First-principles data

Compound	Symmetry	Functional	Conduction-band effective mass [m0]
CsKP₂O₄	C2	r²SCAN+D3(BJ)	1.12
AlIn3O4F4	P3m1	DFT (LDA)	0.31